First-principles data

| compound | space group | theory | theoretical E_g [eV] |
|---|---|---|---|
| Li3Zn3Sb2As | No. 44 | HSE06 | 1.20 |